At the r²SCAN-D4//ωB97X-D3(BJ) level, gaseous CHCl (name: chloromethylene) (remark: a ground state's spin is unsure) shows an adiabatic IE of 9.09 eV.

At the CCSD(T)//ωB97X-D3(BJ) level, gaseous Re(OH)2 (name: dihydroxorhenium) (remark: not checked against measurements; a ground state's spin is unsure) shows an adiabatic IE of 7.60 eV and a vertical EA of 0.61 eV.

According to ωB97M-V//ωB97X-D3(BJ), gaseous ScH(NH2) (name: amidohydridoscandium) (remark: not checked against measurements; a ground state's spin is unsure) has an adiabatic IP (cation undergoes rearrangement) of 6.31 eV.

At the ωB97M-V//ωB97X-D3(BJ) level, gaseous RhF2(OH) (name: difluoro(hydroxo)rhodium) (remark: not checked against measurements; a ground state's spin is unsure) shows an adiabatic IE of 10.67 eV.

According to ωB97M-V//ωB97X-D3(BJ), gaseous GeCl3(NEt2) (name: trichloro(diethylamino)germane) (remark: not checked against measurements; the ion is at best metastable) has an adiabatic IE of 8.24 eV.

At the B2GP-PLYP-D3(BJ)//ωB97X-D3(BJ) level, gaseous OsO4 (name: osmium tetroxide) (remark: not checked against measurements; the double hybrid and the other functionals disagree; spin-contaminated) shows an adiabatic IE of 13.09 eV.

At the ωB97M-V//ωB97X-D3(BJ) level, gaseous GeF3(NHMe2) (name: (dimethylamine)trifluorogermanium) (remark: not checked against measurements) shows an adiabatic IE of 6.50 eV.

At the ωB97M-V//ωB97X-D3(BJ) level, gaseous GeCl4(py) (name: tetrachloro(pyridine)germanium) (remark: not checked against measurements; DFT may falsely share the charge between the ion's pieces) shows an adiabatic ionisation energy (cation relaxes to weakly associated fragments) of 8.92 eV.